First-principles data

BaFeRhO₆ [P312], under 3 GPa pressure by r2SCAN-L (remark: doubtful) → net magnetic moment 0.11 μB per atom
PtCo₃Al₄ [P4/mmm] by DFT-PBEsol (remark: without LO-TO splitting) → highest zone-center phonon frequency 406 cm⁻¹
CsAgRuCl₆ [P312] by MACE-MPA-0 (machine-learned potential) → lowest optical phonon at the zone centre (negative if imaginary) 31.75 cm⁻¹
MnCo5Ga2 [I4/mmm], -1% biaxial strain in the (110) plane by DFT-PBEsol → lattice constant a 4.025 Å, lattice constant c 11.15 Å, density 8.990 g/cm³, mean distance to the nearest neighbour 2.435 Å, shortest distance from Ga to its first shell of neighbours 2.472 Å, longest distance from Ga to its first shell of neighbours 2.478 Å
Cs₃RbRhO₄ [Cm], under +5.4% shear between [010] and [100] by PBEsol+SOC → net magnetic moment 0.33 μB per atom
MoW₂Se₄Te₂ [P3m1] by DFT (LDA) → calculated band gap 0.74 eV
In₄Al₃P₂As₅ [R3m] by PET-MAD-S 1.6 (machine-learned potential) → elastic constant C44 28.22 GPa, Poisson's ratio (Hill average) 0.286, Vickers hardness (empirical estimate) 4.794 GPa, longitudinal speed of sound in a polycrystal 4.807 km/s, transverse speed of sound in a polycrystal 2.630 km/s, elastic Debye temperature 297.6 K
Cs₂NaCrF₆ [Fm-3m] by DFT (LDA) → largest spin moment on one atom 2.660 μB
ordered Hf₀.₅Zr₀.₅Pt₆In [I4/mmm] by rMS-RPBEl → calculated band gap 0.00 eV
YbAsO4 [I41/amd], +3% uniaxial strain along [001] by HSE06+BSE → binding energy of the lowest direct exciton 0.748 eV, refractive index at 589 nm with excitons 1.914
Rh6PdCu [C2/m], C2/m order with 83% unlike pairs by DFT (r2SCAN) → density of states within about 0.4 eV of the Fermi level 1.290 states/eV per atom, energy relative to the C2/m order with 50% unlike pairs -2.295 meV/atom
RuCo2NiGe2 [P3m1] by DFT-PBEsol → bulk modulus 224 GPa
Ag2CdSiSeTe3 [P1], P1 order with 42% unlike pairs by DFT (LDA) (remark: doubtful: it includes the strain energy of another functional's geometry) → energy relative to the Cm order with 50% unlike pairs 2.360 meV/atom
Au₂Pb₃ [P6₃/mmc], under biaxial strain of +0.5% in the (0001) plane by DFT-PBEsol → calculated band gap 0.00 eV
Pd2C [I4/mcm], on the lattice of Pd2B by PBEsol+SOC → density of states within about 0.2 eV of the Fermi level 0.505 states/eV per atom
Nb₄Ir₄Ga₂BiSb [I-4] by DFT (r2SCAN) (remark: doubtful) → mean electron effective mass 0.27 electron masses